Computed values

We ran PET-OMat-S (machine-learned potential) on RhPtGe [F-43m, cubic] and found that its isotropic shear modulus μ (Hill approximation) is 65.73 GPa, its aggregate Young's modulus Y (VRH) is 175.4 GPa, its C11 is 316.2 GPa, its C12 is 105.9 GPa, its C44 is 47.53 GPa and its νH is 0.334.
When a Cr-for-Mn substitution (Cr_Mn) in Sr₂MnTe₂F₂ [P-4m2, tetragonal] (1 of 4 replaced) is calculated with r²SCAN+rVV10 (remark: doubtful: it includes the strain energy of another functional's geometry), the substitutional energy is 1.27 eV.
When Ca2Zn3Ga4Sn [P-4m2] is calculated with DFT (r2SCAN), the a-axis lattice constant is 4.227 Å and the unit-cell parameter c is 11.18 Å.
We ran SevenNet-0 (machine-learned potential) on CsRbSe [P4/nmm, tetragonal] and found that its C44 is 4.29 GPa, its νH is 0.328, its polycrystalline P-wave velocity is 2.430 km s⁻¹, its polycrystalline shear wave velocity is 1.229 km s⁻¹ and its θD from elastic constants is 112.8 K.
We ran MACE-MPA-0 (machine-learned potential) on the (010) facet of NaBi₂NbO₆ [P2₁/c, monoclinic] (d_slab = 6.0 Å) and found that its specific surface energy is 0.44 J/m^2.
When the (010) facet of α-LiN₃ (d_slab = 9.9 Å) is calculated with PBEsol+D3(BJ), the valence band maximum below the vacuum level is 5.83 eV.
When BaCuMnSe3 [Cmcm] is calculated with r²SCAN+SOC, the magnetic moment is 0.67 μB/atom.
We ran DD-RSH-CAM on wurtzite MgTe [P63mc] and found that its theoretical maximum gap around the Fermi energy is 3.683 eV and its theoretical energy of the lowest unoccupied state relative to the highest occupied state is 3.683 eV. In the lab, it shows a band gap of 3.49 eV (β, wurtzite, direct).